Relaxed structures from a DFT study of the reaction O-H* + O-HfCl3* → (O)2HfCl2* + HCl (later ligand exchange; following O-H* + HfCl4 → O-HfCl3* + HCl; the grafted Hf is bonded to two O and one OH of the surface) on amorphous Ta2O5 with 4.7 OH per nm²

They can include metastable forms and reference structures, such as a clean host or a free molecule. Learned potentials proposed many of the starting structures, and made any amorphous part.

A slab (Cl2H10HfO66Ta24), relaxed in r2SCAN+rVV10 with the first 49 atoms held:
103
Lattice="11.1278 0 0 -0.443 11.4116 0 0 0 27.5" pbc="T T F"
H 3.724 9.519 6
H 2.882 7.387 6.176
O 2.842 9.295 6.318
O 2.924 6.495 6.567
H 0.595 9.244 6.573
H 1.854 0.684 7.546
O 0.745 9.534 7.479
H 6.773 5.905 7.679
O 9.882 7.999 7.74
O 7.698 6.181 7.752
O 4.599 10.291 7.785
O 2.536 0.328 8.125
O 4.84 5.154 8.054
Ta 2.679 9.712 8.248
Ta 3.183 6.081 8.387
O 7.596 0.341 8.471
O 9.711 10.951 8.577
H 5.228 4.593 8.747
O 1.61 5.16 8.701
O 10.525 2.332 8.774
O 10.202 5.142 8.752
Ta 9.133 6.652 8.841
O 3.209 7.957 8.753
Ta 5.841 0.005 9.033
O 1.934 2.64 8.963
Ta 10.502 9.309 9.037
O 4.866 1.625 9.154
Ta 9.224 1.087 9.33
Ta 0.371 3.85 9.551
O 7.918 2.576 9.663
O 1.227 9.525 9.707
Ta 3.028 1.444 9.814
O 8.508 8.423 9.819
O 3.427 10.754 9.916
O -0.254 7.551 10.129
O 3.652 5.793 10.381
O 8.093 5.995 10.474
O 5.946 4.169 10.618
O 5.814 10.594 10.649
Ta 7.89 4.029 10.814
O 9.86 3.814 10.904
O 9.649 0.663 11.041
O 5.704 8.032 10.97
O 10.435 9.963 11.014
O 1.763 1.004 11.234
O 3.557 2.826 11.165
O 1.224 3.877 11.188
Ta 7.494 7.897 11.373
O 2.809 8.551 11.393
Ta 4.317 4.605 11.553
Ta 0.807 8.409 11.569
Ta 4.368 9.522 11.597
Ta -0.191 11.407 12.192
O 1.28 6.807 12.501
O 7.702 9.408 12.472
O 3.752 11.21 12.493
O -0.064 2.031 12.555
O 7.988 3.493 12.581
Ta 1.929 2.738 12.719
O 10.215 8.08 12.733
O 1.017 9.992 12.702
O 2.898 4.625 12.948
O 5.373 5.486 12.894
Ta 10.002 3.571 12.996
O 9.936 5.415 12.984
O 7.685 6.824 13.003
O 4.839 9.041 13.351
O 3.553 2.305 13.657
O 9.77 11.068 13.702
O 1.611 0.889 13.758
O 0.755 3.921 13.839
O 7.279 0.058 14.138
Ta 3.452 0.392 14.055
Ta 1.716 5.787 14.108
Ta 9.636 6.988 14.093
Ta 8.256 10.153 14.149
Ta 6.486 5.935 14.33
O 2.924 7.252 14.486
O 9.342 3.15 14.763
O 0.105 6.582 14.961
O 8.679 8.487 14.959
O 2.898 10.121 15.018
Ta 4.038 8.593 15.127
O 8.316 5.672 15.166
O 5.624 7.233 15.22
O 6.278 4.269 15.288
O 4.865 0.874 15.365
O 2.355 5.076 15.766
Ta 6.561 0.343 15.873
Ta 7.989 3.748 15.928
O 5.507 9.851 16.008
O 8.062 10.771 16.12
O 7.349 2.021 16.405
H 2.865 5.492 16.464
H 8.259 10.122 16.806
O 3.851 8.247 17.035
O 8.555 4.307 17.629
H 8.695 5.207 17.936
O 5.867 11.292 17.905
Hf 5.213 9.253 17.966
Cl 7.129 7.938 18.357
H 6.399 0.493 18.64
Cl 4.147 9.752 20.013

A slab (Cl2H10HfO66Ta24), relaxed in r2SCAN+rVV10 with the first 49 atoms held:
103
Lattice="11.1278 0 0 -0.443 11.4116 0 0 0 27.5" pbc="T T F"
H 3.724 9.519 6
H 2.882 7.387 6.176
O 2.842 9.295 6.318
O 2.924 6.495 6.567
H 0.595 9.244 6.573
H 1.854 0.684 7.546
O 0.745 9.534 7.479
H 6.773 5.905 7.679
O 9.882 7.999 7.74
O 7.698 6.181 7.752
O 4.599 10.291 7.785
O 2.536 0.328 8.125
O 4.84 5.154 8.054
Ta 2.679 9.712 8.248
Ta 3.183 6.081 8.387
O 7.596 0.341 8.471
O 9.711 10.951 8.577
H 5.228 4.593 8.747
O 1.61 5.16 8.701
O 10.525 2.332 8.774
O 10.202 5.142 8.752
Ta 9.133 6.652 8.841
O 3.209 7.957 8.753
Ta 5.841 0.005 9.033
O 1.934 2.64 8.963
Ta 10.502 9.309 9.037
O 4.866 1.625 9.154
Ta 9.224 1.087 9.33
Ta 0.371 3.85 9.551
O 7.918 2.576 9.663
O 1.227 9.525 9.707
Ta 3.028 1.444 9.814
O 8.508 8.423 9.819
O 3.427 10.754 9.916
O -0.254 7.551 10.129
O 3.652 5.793 10.381
O 8.093 5.995 10.474
O 5.946 4.169 10.618
O 5.814 10.594 10.649
Ta 7.89 4.029 10.814
O 9.86 3.814 10.904
O 9.649 0.663 11.041
O 5.704 8.032 10.97
O 10.435 9.963 11.014
O 1.763 1.004 11.234
O 3.557 2.826 11.165
O 1.224 3.877 11.188
Ta 7.494 7.897 11.373
O 2.809 8.551 11.393
Ta 4.315 4.605 11.552
Ta 0.815 8.395 11.567
Ta 4.365 9.531 11.6
Ta -0.177 11.403 12.187
O 1.292 6.761 12.455
O 7.72 9.408 12.469
O 3.766 11.247 12.481
O -0.07 2.028 12.562
O 7.985 3.487 12.578
Ta 1.912 2.759 12.72
O 1.029 9.988 12.692
O 10.254 8.08 12.768
O 2.887 4.65 12.914
O 5.374 5.485 12.902
Ta 10.002 3.576 12.997
O 9.905 5.426 12.978
O 7.686 6.84 13.016
O 4.814 9.064 13.36
O 1.633 0.898 13.742
O 3.53 2.368 13.714
O 9.798 11.061 13.709
O 0.736 3.945 13.809
Ta 3.481 0.435 14.048
O 7.32 0.072 14.127
Ta 1.75 5.837 14.115
Ta 9.651 6.975 14.105
Ta 8.282 10.151 14.147
Ta 6.473 5.961 14.336
O 2.826 7.369 14.529
O 9.342 3.183 14.772
O 0.123 6.521 14.985
O 8.693 8.483 14.962
O 2.916 10.197 15.045
O 8.305 5.697 15.18
O 5.576 7.251 15.209
Ta 4.026 8.645 15.163
O 4.914 0.921 15.34
O 6.269 4.294 15.302
H 3.252 4.244 15.641
O 2.598 4.944 15.575
Ta 6.598 0.365 15.858
Ta 7.989 3.778 15.937
O 5.53 9.883 16.005
O 8.092 10.779 16.115
O 7.372 2.043 16.406
H 8.282 10.129 16.802
O 3.854 8.337 17.065
O 8.55 4.33 17.641
O 5.899 11.33 17.897
H 8.639 5.229 17.973
Hf 5.254 9.299 17.98
Cl 7.166 7.965 18.317
H 6.448 0.533 18.628
Cl 4.254 9.793 20.06

A slab (Cl2H10HfO66Ta24), relaxed in r2SCAN+rVV10 with the first 49 atoms held:
103
Lattice="11.1278 0 0 -0.443 11.4116 0 0 0 27.5" pbc="T T F"
H 3.724 9.519 6
H 2.882 7.387 6.176
O 2.842 9.295 6.318
O 2.924 6.495 6.567
H 0.595 9.244 6.573
H 1.854 0.684 7.546
O 0.745 9.534 7.479
H 6.773 5.905 7.679
O 9.882 7.999 7.74
O 7.698 6.181 7.752
O 4.599 10.291 7.785
O 2.536 0.328 8.125
O 4.84 5.154 8.054
Ta 2.679 9.712 8.248
Ta 3.183 6.081 8.387
O 7.596 0.341 8.471
O 9.711 10.951 8.577
H 5.228 4.593 8.747
O 1.61 5.16 8.701
O 10.525 2.332 8.774
O 10.202 5.142 8.752
Ta 9.133 6.652 8.841
O 3.209 7.957 8.753
Ta 5.841 0.005 9.033
O 1.934 2.64 8.963
Ta 10.502 9.309 9.037
O 4.866 1.625 9.154
Ta 9.224 1.087 9.33
Ta 0.371 3.85 9.551
O 7.918 2.576 9.663
O 1.227 9.525 9.707
Ta 3.028 1.444 9.814
O 8.508 8.423 9.819
O 3.427 10.754 9.916
O -0.254 7.551 10.129
O 3.652 5.793 10.381
O 8.093 5.995 10.474
O 5.946 4.169 10.618
O 5.814 10.594 10.649
Ta 7.89 4.029 10.814
O 9.86 3.814 10.904
O 9.649 0.663 11.041
O 5.704 8.032 10.97
O 10.435 9.963 11.014
O 1.763 1.004 11.234
O 3.557 2.826 11.165
O 1.224 3.877 11.188
Ta 7.494 7.897 11.373
O 2.809 8.551 11.393
Ta 4.318 4.61 11.557
Ta 0.792 8.397 11.578
Ta 4.357 9.527 11.551
Ta -0.207 11.397 12.217
O 1.295 6.801 12.507
O 7.696 9.394 12.482
O 3.796 11.161 12.53
O -0.042 2.022 12.556
O 7.997 3.505 12.583
Ta 1.945 2.726 12.715
O 10.215 8.067 12.727
O 1 9.98 12.713
O 5.369 5.51 12.881
Ta 10.025 3.575 12.987
O 2.907 4.618 12.96
O 9.956 5.414 12.993
O 7.691 6.814 12.998
O 4.84 8.946 13.316
O 3.588 2.284 13.647
O 9.71 11.094 13.691
O 1.639 0.877 13.78
O 0.77 3.905 13.835
Ta 3.487 0.388 14.085
Ta 1.74 5.801 14.139
Ta 9.633 6.99 14.101
Ta 8.201 10.159 14.184
O 6.724 11.335 14.238
Ta 6.498 5.909 14.324
O 2.956 7.162 14.63
O 9.379 3.14 14.755
O 0.116 6.6 14.962
O 8.664 8.475 14.958
Ta 4.125 8.598 15.037
O 2.906 10.043 14.954
O 6.299 4.232 15.243
O 8.327 5.66 15.159
O 5.629 7.166 15.266
O 4.807 0.801 15.48
O 2.277 4.97 15.806
Ta 8.009 3.725 15.902
O 5.454 9.702 16.015
Ta 6.52 0.302 16.071
H 1.967 4.122 16.131
O 8.032 10.745 16.175
O 7.358 2.001 16.331
H 8.294 10.142 16.881
O 3.819 8.266 17.121
H 3.192 7.644 17.501
O 8.586 4.261 17.604
O 5.843 11.245 17.918
H 8.604 5.138 17.998
Hf 5.34 9.366 18.069
Cl 7.321 8.138 18.402
Cl 4.095 9.361 20.068
